First-principles data

HISS+SOC predicts that In6AlGaPtO8 in F-43m, #216 has a me* of 0.23 m0.

DFT (PBEsol) gives a neutral Ru-on-Zr antisite defect in ZrNbRu2 in P4/mmm, #123 (32-atom cell, μi = μi(pure element)) a formation energy of 1.0 eV.

r2SCAN meta-GGA predicts that In substituting for Cu in SrCu3O4 in Pm-3n (1 in 12) has a near-Fermi-level density of states (DOS, window half-width ≈ 0.4 eV) of 0.370 states/eV per atom.

DFT (PBEsol) gives CoNiCu6 in P3m1 an elastic constant C13 of 107.0 GPa, an elastic constant C33 of 319.1 GPa, an elastic constant C44 of 52.48 GPa, a maximum local spin moment of 1.578 Bohr magnetons, a ν_VRH of 0.339 and a polycrystalline longitudinal elastic wave velocity vl of 5.378 km/s.